Compound, System, Functional, Remark, E_ads before reaction (negative = bound) [eV], Energy of the separated products relative to the separated reactants [eV], "Reaction energy from separated reactants to adsorbed products, before desorption [eV]", E_des (product) [eV]
Cl/Si(110), "reaction P(SiH3)3(g) + Cl* → P(SiH3)2* + SiH3Cl(g) (exchange with a surface group; the two bonds swap partners) at a surface Si atom, slab model with a 1.25 nm² lateral cell", RPBE//r2SCAN+rVV10, not checked against measurements; includes the strain of a crowded layer, 0.21, 1.18, 1.31, -0.13
hydroxylated α-cristobalite SiO2(101) with 4.9 single silanols per nm², "reaction O-SiH3* + NH3 → O-SiH2(NH2)* + H2 (co-reactant's ligand exchange; following O-H* + SiH3(NiPr2) → O-SiH3* + HNiPr2; the grafted Si is bonded to one O of the surface), slab model with a 1.63 nm² lateral cell", ωB97M-V//r2SCAN+rVV10 with a CCSD(T) cluster correction, not checked against measurements, -0.65, -0.86, -0.93, 0.07